Calculated properties

pristine MgO(100) surface, ligand transfer O* + Htfac → O-H* + tfac* (tfac = trifluoroacetylacetonate), which hands tfac to a top Mg atom (originally bonded to 5 O), periodic surface cell, 1.41 nm² in area
functional: r²SCAN+rVV10
ZPVE correction to the adsorption energy before reaction: 0 eV
ZPVE correction to ΔE<sub>rxn</sub> (product relative to separated reactants): -0.01 eV

Ge (germanium), (Al<sub>Ge</sub> + Al<sub>Ge</sub>) complex, spin state with total moment 1 μB for defect charge -1 and 0 μB for defect charge -2
functional: DD-r²SCAN
remark: the pair isn't bound at some charges; the carrier changes its orbital on the way; from an extrapolated curve; such barriers missed their lab check, and real ones can be far lower
non-radiative electron-capture barrier by Marcus theory, starting from charge state -1: 0.14 eV
Marcus hole-capture barrier, q = -2: 0.06 eV

Hf<sub>0.75</sub>Zr<sub>0.25</sub>O<sub>2</sub> (Pca2₁) doped with Ge at 3.12% of the cation sublattice, stress-free, one SQS (Hf<sub>23</sub>Zr<sub>8</sub>GeO<sub>64</sub>), homogeneous switching, polar layers become spacers and spacers become polar
functional: r²SCAN+rVV10
mean displacement of the anion sublattice relative to the cation sublattice: 0.532 Å
path-averaged Z* per anion: -1.94 e

N<sub>2</sub> on the unpassivated, Ti-terminated (111) surface of TiN, molecular adsorption, coverage 1.08 nm⁻²
functional: RPBE
remark: the slab's magnetism is unchecked
d<sub>min</sub>(N_ads-Ti_surf): 2.04 Å

cubic indium oxide, (Mg<sub>In</sub> + V<sub>In</sub>) complex, ground-state configuration in each charge state
functional: HSE06 hybrid DFT
remark: the supercell may bias an open shell's anisotropy; not checked against measurements
CTL (0/-1) referenced to the valence band edge, cell volume changed hydrostatically by -1.5%: 1.535 eV
CTL (0/-1) referenced to the valence band edge, cell volume changed hydrostatically by +1.5%: 1.607 eV
thermodynamic transition level 0/-1 above the valence band edge for -2% biaxial strain on (001), in the most stable defect orientation: 1.516 eV
thermodynamic transition level 0/-1 above the valence band edge for +2% biaxial strain on (001), in the most stable defect orientation: 1.557 eV
defect level E(0/-1) − E<sub>v</sub> in the most stable orientation, uniaxially stressed along [110] to -1% strain: 1.509 eV
defect level E(0/-1) − E<sub>v</sub> in the most stable orientation, uniaxially stressed along [110] to +1% strain: 1.577 eV

beta-gallium oxide, (Cl<sub>O</sub> + Mg<sub>Ga</sub>) complex, charge +1, spin 1/2, on the O site with 3 Ga at a mean 1.91 Å and the Ga site with 6 O at a mean 2.00 Å, about C1 symmetry, nucleus: Ga with 4 O at 1.81 to 1.92 Å, 1.92 Å from the atom with the most spin
functional: r²SCAN on HSE06 geometries
remark: the isotropic part lacks core polarization; in a test radical the isotropic part was over 25% off the all-electron value
isotropic hyperfine parameter a(⁶⁹Ga): -79.0 MHz
Ga-69 dipolar hyperfine constant A<sub>dip</sub> (A∥ = A<sub>iso</sub> + 2A_dip): 1.99 MHz

reactant adduct in the vapor-phase protolysis step Ta(CH<sub>3</sub>)<sub>2</sub>Cl<sub>3</sub> + HCl → Ta(CH<sub>3</sub>)Cl<sub>4</sub> + CH<sub>4</sub>, singlet state
functional: ωB97X-D3(BJ)
molar entropy at 298 K and 1 bar referenced to the isolated reactants: -114.9 J/(mol K)
total Hirshfeld charge of the reactant 1 fragment: 0.02 e

O vacancy near the interface of SiO<sub>2</sub> on Si<sub>0.5</sub>Ge<sub>0.5</sub>(001) strained to Si, 0.9 Å into the Si0.5Ge0.5 from interface 1, total charge 0, reaction: among the atoms of Si-Si + NH3, a step that breaks N-H and forms Si-H
functional: HSE06 hybrid DFT
remark: one path at one site in one model; a more direct path may be much lower; not checked against measurements
E<sub>TS</sub> − E<sub>IS</sub>: 0.45 eV
activation energy for the reverse reaction, E<sub>a</sub>,r: 0.82 eV

clean Ru(0001), band of the skeletal bend at C bonded to two C and O (mixed with the rock of CH3 bonded to C; the 2nd highest in wavenumber of 4 such; 2 modes per cell) at the reacting site after the step Cu(acac)2 → Cu(acac)* + acac*, computational cell 1.0 nm² in area
functional: r²SCAN+rVV10
remark: the product may have lower forms
relative contribution of the named vibration to the band: 48 %

AlN (aluminum nitride), (Ca<sub>Al</sub> + Zr<sub>Al</sub>) complex, charge -1, spin 1/2, about Cs symmetry, nucleus: Zr with 5 N at 2.07 to 2.73 Å, part of the defect and with the most spin
functional: PBEsol on HSE06 geometries
remark: hardly checked against measurements for such a metal; the orbital term is left out, and may be large; the isotropic part lacks core polarization
⁹¹Zr anisotropic hyperfine coupling constant b (A∥ = a + 2b): -11.6 MHz

atomic Rh adsorbed on Al/Rh-terminated RhAl(110) precovered with 3.0 I per nm², slab area 1.01 × 10⁻¹⁴ cm² per cell
functional: rev-vdW-DF2
remark: this method missed its lab check on clean surfaces
formation energy relative to Rh(s): 0.65 eV
E<sub>ads</sub> − E<sub>ads</sub>(clean surface), positive if weaker: -0.39 eV

the gas-phase dissociation LaEt2(OH)⁺ (rearranged) → LaEt2 + OH⁺
functional: ωB97M-V//ωB97X-D3(BJ)
remark: not checked against measurements
dissociation energy (T = 0 K): 11.87 eV

initially bare ZrN(100), after adsorbing 28.6 H per nm², 0.84 nm² cell
functional: r²SCAN+rVV10
remark: a rebuilt layer, which a real surface needn't reach
mean Bader charge on the unmodified surface, lifted N bonded to 2 added H: -1.93 e
mean Bader charge of lifted surface N bonded to 2 H from the added atoms, after modification: -1.32 e
mean intact N–Zr back-bond length prior to modification for a raised surface N atom that binds 2 added H: 2.294 Å
average length of the intact N–Zr back bonds after surface modification (lifted surface N bonded to 2 added H): 2.240 Å

amorphous InGaZnO_x (In/Ga/Zn molar ratio 1/4/1), O atom (bonded to 2 In and 1 Ga; 3.48 Å from the defect) at an O vacancy (charge 0; the missing O was bonded to 2 Ga and 1 Zn; nearest metals Ga at 1.5 Å, Ga at 1.6 Å, Zn at 2.2 Å, Zn at 3.6 Å and Zn at 3.6 Å)
functional: r2SCAN meta-GGA
remark: not checked against measurements; a learned potential made the glass; with the core hole its sign may differ
O 1s XPS binding energy shift (initial-state approximation) referenced to the mean of all O sites in the defect-free film: 0.29 eV
defect-induced initial-state shift in the O 1s binding energy of the same atom: 0.06 eV

Si(100)-(2×1), with one F on each dimer atom, etch step F(g) → F (on the site's own Sn), with none of the surface's bonds parted (the first reaction of F• near the Sn-Si back bond of (*Si)2SnF2; once the site has reacted with 1 F2; Sn in place of the reacting Si atom), 1.18 nm² cell
functional: r²SCAN+rVV10
remark: its electronic state is in doubt
length of the Sn–F bond formed in the reaction, in the product geometry: 1.98 Å

TaN(100) (cubic, clean, distorted), N atom (in C12H30N4W; bonded to 2 C and W, and to Ta of the surface) of reacted W(NtBu)2(NMe2)2 (split into C10H24N3W (on N and Ta) and C2H6N (on Ta)), adsorbate coverage of 0.65 per nm²
functional: r²SCAN ΔSCF on r²SCAN+rVV10 geometries
remark: not checked against measurements; the thin slab distorts; the surface is metastable, as it has a lower form; the slab is probably too thin, so it may be 0.4 eV off; other products may be lower
core-level N 1s binding-energy shift (relative to N bonded to 2 C and W in gaseous W(NtBu)2(NMe2)2, after adding the adsorbate-free surface's work function): -1.29 eV
initial-state part of the N 1s shift (relative to N bonded to 2 C and W in gaseous W(NtBu)2(NMe2)2, after adding the adsorbate-free surface's work function): 0.51 eV
final-state (screening) part of the N 1s shift (relative to N bonded to 2 C and W in gaseous W(NtBu)2(NMe2)2, after adding the adsorbate-free surface's work function): -1.80 eV

4H-silicon carbide, (Mg<sub>Si</sub> + Ti<sub>Si</sub>) complex, 4H polytype, charge -1, spin 1/2, on the quasi-cubic site of Si and the quasi-cubic site of Si, about C1 symmetry, nucleus: Si with 4 C at 1.85 to 1.89 Å, 1.85 Å from the atom with the most spin, mean of 2 alike
functional: PBEsol on HSE06 geometries
remark: the isotropic part lacks core polarization
A<sub>iso</sub>(²⁹Si): 16.8 MHz
b(²⁹Si) (A∥ = a + 2b): 0.14 MHz

H-free a-SiO_xC_y with 9 at.% C (cell composition Si<sub>42</sub>C<sub>10</sub>O<sub>64</sub>), reaction Si-C + HCl → Si-Cl + H-C of one molecule with one Si-C bond, for the bond with the lowest-lying transition state identified
functional: PBE0-D3(BJ) on r²SCAN+rVV10 geometries
remark: barely checked against measurements; the glass is a bond-switching model; probably about 0.2 eV too low, to judge by coupled cluster on molecules
reaction barrier measured from the molecule's most stable state beside the bond: 1.50 eV

orthorhombic ZrSi<sub>2</sub> (zirconium disilicide) (Cmcm), silicon atoms randomly occupying zirconium lattice sites, defect-to-lattice-site ratio 11.8:100, corresponding to 35% of the zirconium positions
functional: LDA on PBEsol geometries
remark: the lattice partly rebuilt itself on relaxing; not fully relaxed
DOS at E<sub>F</sub>: 0.31 states/(eV atom)

initially bare Al(110), then modified (added Cl: 13.3 per nm²), recoil ejection of AlCl from the surface, kick along the outward normal to the group fragment of 1 Al and 1 Cl as a whole with ligands that it shared with its neighbours, which has 6 Al-Al and 1 Cl-Al bonds to the surface and whose Al lies 5.69 Å below the highest atom, 0.90 nm² cell at 0 K, one trajectory after a recoil of 6.039 eV, the departing fragment being the kicked atoms with any ligands that hung on them, less any that have broken away
functional: r²SCAN molecular dynamics
remark: may be off, as the trajectory didn't conserve energy well
departing fragment's kinetic energy normal to the surface at 1067.74 fs: 0.35 eV
departing fragment's kinetic energy normal to the surface at 1098.91 fs: 0.28 eV
departing fragment's kinetic energy normal to the surface at 1145.66 fs: 0.05 eV

near-interface Si vacancy bearing 2 H atoms in the Si<sub>4</sub>O<sub>5</sub>N<sub>2</sub>/Si(001) stack, 3.4 Å deep in Si, measured from interface 1
functional: r2SCAN meta-GGA
remark: one site in one model; one charge is only metastable; the same calculation in HSE06 missed its lab check
trap energy E<sub>T</sub> − E<sub>V</sub> for the +2/+1 transition, referenced to the Si valence band: -0.35 eV
trap energy E<sub>T</sub> − E<sub>V</sub> for the +1/0 transition, referenced to the Si valence band: -0.24 eV
trap energy E<sub>T</sub> − E<sub>V</sub> for the -1/-2 transition, referenced to the Si valence band: 1.08 eV

Sc,Mo-codoped polar orthorhombic HfO<sub>2</sub> (Pca2₁) with 12.5% Sc and 6.25% Mo on the cation sites, σ = 0, single SQS configuration, Hf<sub>26</sub>Sc<sub>4</sub>Mo<sub>2</sub>O<sub>64</sub>
functional: r²SCAN+rVV10
effective coordination number of O: 3.3
mean bond length around O: 2.105 Å

GaP (gallium phosphide), point defect Ga<sub>P</sub>, charge 0, spin 1, about C3v symmetry, nucleus: P with 4 Ga at 2.36 Å, 7.72 Å from the atom with the most spin, mean of 6 alike
functional: DD-PBE0 on HSE06 geometries
remark: the ground state is unsure
integrated spin magnetization in the atom's Voronoi volume: 0.019 electrons

cubic Rh (rhodium) (Fm-3m), surface step with line direction [001] on the (110) plane, vicinal (430), 9.3 Å terraces, step height 1 ML, no reconstruction, Rh site with CN = 9 for r<sub>cut</sub> = 3.20 Å
functional: DFT (PBEsol)
outward displacement from the bulk position normal to the vicinal surface: -0.05 Å
mean signed deviation of bond lengths from their bulk values: -0.9 %
centre of gravity of the occupied d states referenced to the Fermi energy: -2.63 eV

cubic intermetallic Mo<sub>3</sub>Al (Pm-3n), interstitial Ar (Ar<sub>i</sub>) diffusion, at the highest-energy saddle point for 3D diffusion, Ar coordinated by 1 Al and 4 Mo
functional: r2SCAN meta-GGA
net Bader charge of argon: -0.60 e
QTAIM atomic basin volume of Ar: 13.0 Å³

tetragonal W<sub>5</sub>Si<sub>3</sub> (pentatungsten trisilicide) (I4/mcm), Cl at a vacancy of W near W on Si's site, replacing one 8h Si atom
functional: r²SCAN + defect scattering theory
remark: not checked against measurements; spin-orbit coupling would change it
direction-averaged residual resistivity per atomic percent in the dilute limit: 84.6 μΩ cm per at.%
dilute-limit defect resistivity per at.% for current along a: 84.0 μΩ cm per at.%
Δρ<sub>0</sub>,c per at.% in the dilute limit: 85.7 μΩ cm per at.%

cubic ordered Mg<sub>0.75</sub>Cd<sub>0.25</sub>Te (P-43m), point defect B<sub>i</sub>, chemically ordered alloy
functional: r²SCAN+rVV10 with HSE06 band edges
remark: a lower state may be missing; spin-orbit coupling matters here, and is left out; the host's gap may be too narrow
charge-state transition level (+/0) referenced to the VBM: 1.66 eV
charge-state transition level (+/0) under the CBM: 1.09 eV
charge-state transition level (0/-) referenced to the VBM: 2.21 eV
charge-state transition level (0/-) under the CBM: 0.54 eV

m-hafnium oxide, (Zr<sub>Hf</sub> + V<sub>O</sub>) complex, charge +1, spin 1/2, on the O site with 3 Hf at a mean 2.08 Å, about C1 symmetry, nucleus: Hf with 7 O at 2.05 to 2.25 Å, 3.4 Å from the atom with the most spin
functional: HSE06 hybrid DFT
remark: the isotropic part lacks core polarization
¹⁷⁷Hf Fermi contact hyperfine interaction: 14.0 MHz
¹⁷⁷Hf anisotropic hyperfine parameter b (A∥ = a + 2b): 0.39 MHz

monoclinic arsenic telluride, point defect Pb<sub>As</sub>, Wyckoff position 4i, 3-fold coordinated by Te, average bond length 2.67 Å
functional: r²SCAN+rVV10
shortest Pb–Te bond length, q = +1: 3.05 Å
magnitude of the Pb displacement from its lattice site for defect charge +1: 0.83 Å
shortest Pb–Te bond length, q = -1: 2.99 Å
magnitude of the Pb displacement from its lattice site for defect charge -1: 0.52 Å

α-quartz silica, (Sn<sub>Si</sub> + Cu<sub>i</sub>) complex, ground-state configuration in each charge state
functional: HSEsol
remark: the supercell may bias an open shell's anisotropy; not checked against measurements
lowest of the three principal elastic dipole components, charge +2, Fermi level pinned to the VBM (positive = lattice dilation): -3.4 eV
median eigenvalue of P<sub>ij</sub> for q = +2 and E<sub>F</sub> = E<sub>v</sub> (positive = lattice expansion): -0.3 eV
maximum eigenvalue of the elastic dipole tensor P<sub>ij</sub> for q = +2 and E<sub>F</sub> = E<sub>VBM</sub> (positive = expansive): 8.5 eV

Si0.5Ge0.5(100)-(2×1), with one Cl on each dimer atom, Xe atom (no bond to the surface) of reacted XeF2 (split into Xe (with no bond to the surface), F (on Ge and Si) and F (on Si)), coverage 0.82 per nm²
functional: HSE06 ΔSCF on r²SCAN+rVV10 geometries
remark: its lab check passed, but had no case like this; one random arrangement of the alloy; other products may be lower
Xe 3d5/2 core-level binding energy (CLBE, from the surface's pre-adsorption vacuum level, aligned to one measured peak): 675.37 eV

TiSi2 (Cmcm), free-standing 1.82 nm thick (110) film, 32 atomic layers, both faces Si-terminated and cut 0.40 Å above the next Si layer
functional: r2SCAN meta-GGA
remark: this method missed its lab check on elements' work functions
electron work function: 5.00 eV